| Compound | Space group | Functional | Remark | Energy of mixing from InTe and GaTe in the I4/mcm structure [meV/atom] |
|---|---|---|---|---|
| InGa3Te4 | I-42m | LDA | doubtful: the cell and its end members may not have kept one structure | 26.30 |